CuHfO3 in P-1, No. 2
functional: r²SCAN
theoretical band gap: 0.9 eV

Fe2(S2)(SO4)2·22H2O in P-1, No. 2
functional: r²SCAN+rVV10
bulk modulus: 24 GPa

BeB2O4 in P21/m, No. 11
functional: r²SCAN
shear modulus: 162 GPa
Young's modulus: 400 GPa

MgB2C2 in Pbcn
functional: derived from diffusion Monte Carlo on cohesion (with LDA's fixed nodes) and from the RPA on formation and cohesion (on r²SCAN's orbitals)
shortfall of the RPA's cohesive energy: 0.35 eV per atom